DFT-r2SCAN gives Ba6Ir2Ag (P-31m) a nearest neighbours (Ba–Ir) of 3.05 Å and a nearest neighbours (Ba–Ag) of 3.49 Å.

DFT-r2SCAN gives Ta5VRh2 (P-4m2) a nearest neighbours (Ta–V) of 2.52 Å, a nearest neighbours (Ta–Ta) of 2.55 Å and a nearest neighbours (Ta–Rh) of 2.81 Å.

r2SCAN+rVV10 gives C16H14F3NO3 (P-1) a nearest neighbours (C–H) of 1.08 Å, a nearest neighbours (C–F) of 1.33 Å, a nearest neighbours (C–O) of 1.34 Å, a nearest neighbours (C–C) of 1.36 Å and a nearest neighbours (O–N) of 1.43 Å.

r2SCAN+rVV10 gives GeS2Sn (Pm) a nearest neighbours (Ge–S) of 2.45 Å and a nearest neighbours (Sn–S) of 2.59 Å.

DFT-r2SCAN gives Y4IrAg3 (R-3m) a nearest neighbours (Y–Ir) of 2.91 Å and a nearest neighbours (Y–Ag) of 3.01 Å.

DFT-r2SCAN gives Mg4PtZn2 (R-3m) a nearest neighbours (Mg–Zn) of 2.66 Å and a nearest neighbours (Mg–Pt) of 2.74 Å.

r2SCAN+rVV10 predicts that SnTe4V (C2/m) has a nearest neighbours (V–Te) of 2.73 Å and a nearest neighbours (Sn–Te) of 2.94 Å.

DFT-r2SCAN predicts that KTa(AsO4)2 (C2/m) has a nearest neighbours (As–O) of 1.62 Å, a nearest neighbours (Ta–O) of 1.94 Å and a nearest neighbours (K–O) of 2.84 Å.

r2SCAN+U predicts that BaTaV2O8 (P1) has a nearest neighbours (V–O) of 1.64 Å, a nearest neighbours (Ta–O) of 1.89 Å and a nearest neighbours (Ba–O) of 2.80 Å.

r2SCAN+rVV10 gives CuGaSeTe (R3m) a nearest neighbours (Cu–Se) of 2.42 Å, a nearest neighbours (Cu–Te) of 2.49 Å and a nearest neighbours (Ga–Te) of 2.56 Å.

DFT-r2SCAN predicts that AgMg6Rh2 (P-3m1) has a nearest neighbours (Mg–Ag) of 2.62 Å and a nearest neighbours (Mg–Rh) of 2.71 Å.

r2SCAN+rVV10 gives CrK2S3 (C2/c) a nearest neighbours (Cr–S) of 2.17 Å and a nearest neighbours (K–S) of 3.11 Å.

DFT-r2SCAN gives Al2CuRh (Cmme) a nearest neighbours (Al–Al) of 2.54 Å, a nearest neighbours (Cu–Cu) of 2.54 Å, a nearest neighbours (Cu–Al) of 2.55 Å and a nearest neighbours (Rh–Al) of 2.55 Å.

DFT-r2SCAN gives K5AgO (C2/c) a nearest neighbours (K–O) of 2.60 Å and a nearest neighbours (K–Ag) of 3.44 Å.

DFT-r2SCAN predicts that Fe3Ir6Rh2 (P-1) has a nearest neighbours (Fe–Ir) of 2.63 Å, a nearest neighbours (Fe–Rh) of 2.65 Å and a nearest neighbours (Ir–Ir) of 2.65 Å.

DFT-r2SCAN gives FH5K2Si (I4mm) a nearest neighbours (Si–H) of 1.58 Å, a nearest neighbours (Si–F) of 1.78 Å and a nearest neighbours (K–F) of 2.76 Å.

DFT-r2SCAN predicts that Sc4NbZn5 (P4/mmm) has a nearest neighbours (Nb–Zn) of 2.79 Å and a nearest neighbours (Sc–Zn) of 2.84 Å.

DFT-r2SCAN gives MnNd4OSe6 (P6_3mc) a nearest neighbours (Nd–O) of 2.35 Å, a nearest neighbours (Mn–Se) of 2.65 Å and a nearest neighbours (Nd–Se) of 2.92 Å.

r2SCAN+rVV10 predicts that GeHfSe4 (Cmc2_1) has a nearest neighbours (Se–Se) of 2.36 Å, a nearest neighbours (Ge–Se) of 2.46 Å and a nearest neighbours (Hf–Se) of 2.73 Å.

r2SCAN+rVV10 gives CaEuK2Sb2 (P-4m2) a nearest neighbours (Ca–Sb) of 3.19 Å, a nearest neighbours (Eu–Sb) of 3.19 Å and a nearest neighbours (K–Sb) of 3.50 Å.

DFT-r2SCAN gives Sr17Ge6N14 (P-1) a nearest neighbours (Ge–N) of 1.79 Å, a nearest neighbours (Sr–N) of 2.43 Å and a nearest neighbours (Sr–Ge) of 3.13 Å.

DFT-r2SCAN predicts that Co2Pt3V3 (Pmmm) has a nearest neighbours (V–Pt) of 2.62 Å, a nearest neighbours (V–V) of 2.62 Å and a nearest neighbours (Co–Pt) of 2.65 Å.

DFT-r2SCAN predicts that Cm2(CN2)3 (C2/m) has a nearest neighbours (C–N) of 1.21 Å and a nearest neighbours (Cm–N) of 2.41 Å.

DFT-r2SCAN gives S4SbY6 (Cmcm) a nearest neighbours (Y–S) of 2.69 Å and a nearest neighbours (Y–Sb) of 3.04 Å.

DFT-r2SCAN predicts that Co3Ir2Nb3 (Pmmm) has a nearest neighbours (Nb–Co) of 2.58 Å and a nearest neighbours (Co–Ir) of 2.62 Å.

DFT-r2SCAN gives Ga4LaSc3 (Pmma) a nearest neighbours (Ga–Ga) of 2.87 Å, a nearest neighbours (Sc–Ga) of 2.89 Å and a nearest neighbours (La–Ga) of 3.14 Å.

DFT-r2SCAN predicts that BaGdO2 (R-3m) has a nearest neighbours (Gd–O) of 2.38 Å and a nearest neighbours (Ba–O) of 2.84 Å.

DFT-r2SCAN predicts that La3Ga4Al2 (C2/m) has a nearest neighbours (Ga–Ga) of 2.50 Å, a nearest neighbours (Ga–Al) of 2.51 Å and a nearest neighbours (La–Ga) of 3.32 Å.

r2SCAN+U gives CuMoF6 (I4/mmm) a nearest neighbours (Cu–F) of 1.86 Å and a nearest neighbours (Mo–F) of 1.93 Å.

DFT-r2SCAN predicts that Cs2O6PuRb3 (C2/m) has a nearest neighbours (Pu–O) of 2.02 Å, a nearest neighbours (Rb–O) of 2.77 Å and a nearest neighbours (Cs–O) of 3.00 Å.

DFT-r2SCAN gives CoCuZr6 (I4/mmm) a nearest neighbours (Zr–Co) of 2.81 Å, a nearest neighbours (Zr–Cu) of 2.81 Å and a nearest neighbours (Zr–Zr) of 3.17 Å.

r2SCAN+rVV10 predicts that C15H12BrFN2O4 (P1) has a nearest neighbours (C–H) of 1.08 Å, a nearest neighbours (O–N) of 1.21 Å, a nearest neighbours (C–F) of 1.37 Å, a nearest neighbours (C–C) of 1.39 Å and a nearest neighbours (C–Br) of 1.90 Å.